DFT results

r2SCAN meta-GGA gives MnCoNi14 (Amm2) a lattice parameter along the a axis of 8.096 Å, a lattice constant b of 4.944 Å, a length of lattice vector c of 8.569 Å, a mass density of 9.059 g/cm³, a mean nearest-neighbour (NN) spacing of 2.457 Å and a shortest bond length from Co to its first coordination sphere of 2.440 Å.
GGA-PBEsol gives Sr<sub>2</sub>CrTaO<sub>6</sub> (P4/mbm, #127) (FM state) a total magnetic moment per atom of 0.29 μ_B/atom.
r2SCAN meta-GGA predicts that VMn<sub>3</sub>Se<sub>6</sub> (R-3, #148) ((0001) plane strained biaxially by +1.6%) has a V/N of 21.3 Å³ per atom.
PET-MAD-S 1.6 (machine-learned potential) gives CaTi<sub>2</sub>O<sub>4</sub> (Cmcm, #63) ((001) plane strained biaxially by +0.5%) a ΔE vs. the undeformed cell of 0.518 meV per atom and an average of the two in-plane principal stresses (tension taken as positive) of 1.569 GPa.
GGA-PBEsol predicts that Ta<sub>4</sub>RhNi (I422, #97) has a V/N of 16.0 Å³ per atom.
SevenNet-l3i5 (machine-learned potential) predicts that Fe5PbAl4 (P4/mmm) has a V/N of 13.2 Å³ per atom.
r2SCAN meta-GGA predicts that cesium tribromide (R-3m, #166) has a direction-averaged hole mass m<sub>h</sub> (harmonic mean) of 1.911 m₀.
GGA-PBEsol gives K<sub>3</sub>VTe<sub>4</sub> (I-43m, #217) a direction-averaged hole mass m<sub>h</sub> (harmonic mean) of 0.525 m₀, an elastic tensor component C<sub>11</sub> of 28.61 GPa, an elastic tensor component C<sub>12</sub> of 6.76 GPa and an elastic tensor component C<sub>44</sub> of -2.17 GPa.
SCAN gives FeCo<sub>2</sub>Ga (Fm-3m, #225) a DOS near E<sub>F</sub> (about ±0.2 eV) of 0.366 states/eV per atom, an average Fermi velocity of 5.104 10⁵ m/s, a degree of spin polarisation around E<sub>F</sub> of 6.33 % and a largest local spin magnetic moment μ<sub>spin</sub> of 2.896 Bohr magnetons.
r2SCAN meta-GGA predicts that CaSc2CSn (P4/mmm) has a formation energy from the elements of -0.72 eV/atom.
RPA@PBEsol predicts that RuCoAl<sub>2</sub> (P4/mmm, #123) (remark: doubtful: it includes the strain energy of another functional's geometry) has a formation energy from the elements of -0.58 eV/atom.
WC predicts that Ba<sub>2</sub>HgP<sub>2</sub> (Cmc2<sub>1</sub>, #36) (remark: doubtful: it includes the strain energy of another functional's geometry) has a formation energy from the elements of -0.99 eV/atom.